At the optB88-vdW//rev-vdW-DF2 level, the dissociation of adsorbed RuO into adsorbed Ru and O on Al-terminated RuAl(100) (remark: the same calculation in rev-vdW-DF2 missed its lab check; the program warned about an electronic state) shows a forward barrier E$_{a}$,fwd, referenced to the adsorbed reactant of 0.51 eV.
At the r2SCAN level, an O atom (bonded to 2 In and 1 Zn; 3.64 Å from the defect) at an O vacancy holding one H (charge +1; as H on metal; the missing O was bonded to 3 In and 1 Zn; nearest metals In at 2.1 Å, In at 2.3 Å, In at 2.4 Å, Zn at 2.4 Å and Zn at 3.0 Å) in InGaZnO$_{4}$ in the amorphous phase (remark: not checked against measurements; a learned potential made the glass; without the cell's charged background, about 0.2 eV higher per unit of positive charge; with the core hole its sign may differ) shows an initial-state O 1s core-level binding energy shift relative to the O average in the defect-free film of -0.53 eV and a defect-induced initial-state shift in the O 1s binding energy of the same atom of 0.09 eV.
At the transition-state theory on r2SCAN+rVV10 level, the reaction [C4H9S]* + MoCp2H2 → H* + [C4H9S]MoH(C5H5)2 (MoCp2H2 = bis(cyclopentadienyl)dihydridomolybdenum) at a full inhibitor layer of butanethiol (bound by BuSH → C4H9S* + ½ H2; 5.6 per nm²), less one molecule per cell, on bare TiN(100) surface (at a gas pressure of 10 Pa, in a 1.78 nm² simulation cell) (remark: not checked against measurements; a higher saddle may lie on the way; from a constrained structure, not a true saddle; the reference layer relaxed to a lower form; with estimated vibrations) shows an Arrhenius activation energy of the reaction from the adsorbed state at 250 °C of 2.67 eV, a log10 of the prefactor of the reaction from the adsorbed state in s⁻¹ at 250 °C of 12.3, a log10 of the surface reaction rate constant relative to the adsorbed state, k in s⁻¹, T = 250 °C of -13.4 and a log10 of the reactive sticking coefficient at 250 °C of -26.7.
According to r2SCAN+rVV10, a surface O atom (bonded to Hf, and to Hf of the adsorbate; level with the adsorbate-free surface's top heavy atom) beside the adsorbed product of the step (O)2Hf(C5H5)(NMe2)* + H2O → (O)2Hf(C5H5)(OH)* + HNMe2 (earlier: HfCp(NMe2)3 binds at O-H and loses NMe2 as HNMe2, then the grafted group loses NMe2 as HNMe2 to another O-H) on OH-terminated m-HfO$_{2}$(-111) (terminal OH: 2.3 nm⁻², bridging OH: 2.3 nm⁻²) (adsorbed at a surface density of 0.76 × 10¹⁴ per cm²) (remark: the product may have lower forms) has an O–Hf bond length of 2.01 Å and an O–Hf bond length to the adsorbate of 1.93 Å.
At the optB88-vdW//r2SCAN+rVV10 level, the reaction RuO4 → RuO3* + O* at a full inhibitor layer of pyrrole (bound by pyrrole → C4H4N* + ½ H2; 4.0 per nm²), less one molecule per cell, on clean Cu(111) (1.48 nm² surface unit cell) (remark: not checked against measurements; a structure isn't fully relaxed) shows a reaction energy from the separated reactants to the adsorbed products of -2.09 eV.
According to transition-state theory on optB88-vdW//r2SCAN+rVV10, MoCl5 adsorbed on a full inhibitor layer of bis(dimethylamino)dimethylsilane (bound by SiMe2(NMe2)2 → SiC6H17N2* + ½ H2; 1.9 per nm²), less one molecule per cell, on bare Ru(0001) (1.57 nm² cell, gas at 10 Pa) (remark: not checked against measurements; with estimated vibrations) has a log10 θ$_{mol}$,eq (fractional, non-reactive) at 400 °C of 0.0.
At the ωB97M-V//ωB97X-D3(BJ) level, the gas-phase dissociation GaMe2(SiCl3)⁻ → GaMe2⁻ + SiCl3 (remark: not checked against measurements) shows an energy change on dissociation at 0 K of 3.22 eV.
At the HSE06 level, a single Au atom adsorbed on free-standing puckered SnS monolayer (remark: such sites, shapes and spins missed their lab check) shows a Δz of Au above the outermost atomic plane (q = 0) of 1.21 Å, a Bader charge of Au for the defect in charge state 0 of -0.30 e, a μ$_{spin}$, net, at charge -1 of 0.0 μB, an Au–S bond length to the nearest neighbor (q = -1) of 2.53 Å, a Δz of Au above the outermost atomic plane (q = -1) of 1.08 Å and a Bader charge of Au for the defect in charge state -1 of -0.47 e.